Simulation summary

Q: What does MACE-MPA-0+D3(BJ) (machine-learned potential) give for the barium strontium lutetium oxide BaSr2Lu2O6 (I4/mmm)?
A: The volume is 17.1 Å³/atom.

Task: estimate the DFT-PBEsol result for HfBi2 intermetallic (Pnma).
Answer: volume 25.8 Å³/atom

Task: estimate the rev-vdW-DF2 result for ReMo2PtTe8 (P2/m).
Answer: volume 25.5 Å³/atom

Task: estimate the rev-vdW-DF2 result for the platinum nickel telluride Pt3NiTe8 (R-3m).
Answer: volume 26.1 Å³/atom

Task: estimate the DFT-PBEsol result for WCoRu3 intermetallic (Cm) (uniaxially strained by +0.5% along [001]).
Answer: volume 13.2 Å³/atom

Task: estimate the DFT (r2SCAN) result for SrScAg2Ga2 (P-3m1).
Answer: volume 22.2 Å³/atom

Q: What does WC give for MoSi2-type Au2Al?
A: The volume is 16.3 Å³/atom.

Task: estimate the GFN1-xTB (tight binding) result for SnGe2C4Si (I-42m).
Answer: volume 12.2 Å³/atom

Q: What does rVV10 give for the copper telluride Cu2Te3 (R-3m)?
A: The volume is 23.7 Å³/atom.

Q: What does DFT (r2SCAN) give for InCrFBrCl (Pmm2) (spin-unpolarized)?
A: The volume is 20.4 Å³/atom.

Q: What does DFT-PBEsol give for Fe2Pd7 intermetallic (Fmmm) (spin-unpolarized)?
A: The volume is 13.6 Å³/atom.

Task: estimate the r2SCAN+D3(BJ) result for TiNAt (Pmmn).
Answer: volume 21.8 Å³/atom

Q: What does r2SCAN+D3(BJ) give for Hf3STe5 (P3m1)?
A: The volume is 29.2 Å³/atom.

Q: What does DFT (r2SCAN) give for As4SiS8 (F-43m) (under 4.5 GPa)?
A: The volume is 20.4 Å³/atom.

Task: estimate the hybrid DFT (HSE06) result for Ru2Ni3Al3Si2 (Amm2) (+3% biaxial strain in the (001) plane).
Answer: volume 12.4 Å³/atom

Task: estimate the DFT-PBEsol result for PbGe2SeTe2 (I4/mmm).
Answer: volume 26.7 Å³/atom

Q: What does DFT-PBEsol give for Ag5Pd5Sn2 intermetallic (Pmmm) (Pmmm-ordered, unlike-pair fraction 33%)?
A: The volume is 16.4 Å³/atom.

Q: What does DFT (r2SCAN) give for the titanium cobalt iridium silicide TiCo2IrSi5 (P3m1) (ε_biax = +0.5% in the (0001) plane)?
A: The volume is 14.0 Å³/atom.

Task: estimate the rev-vdW-DF2 result for Sr2ZnO2Cl2 (C2/m).
Answer: volume 20.3 Å³/atom

Task: estimate the DFT (r2SCAN) result for the strontium copper titanium selenide Sr2Cu2TiSe5 (C2/m).
Answer: volume 22.9 Å³/atom

Q: What does DFT-PBEsol give for FeCo3Pd3 intermetallic (Imm2)?
A: The volume is 12.5 Å³/atom.

Task: estimate the DFT-PBEsol result for the sodium lanthanum tantalum oxide NaLa2TaO6 (P21/c) (ε_biax = -0.5% in the (001) plane).
Answer: volume 13.7 Å³/atom

Task: estimate the r2SCAN+rVV10 result for Pt2NiTi3 (R3m).
Answer: volume 17.6 Å³/atom

Task: estimate the hybrid DFT (HSE06) result for W6CoPtNi4 intermetallic (Amm2) (ε_biax = -3% in the (100) plane).
Answer: volume 12.8 Å³/atom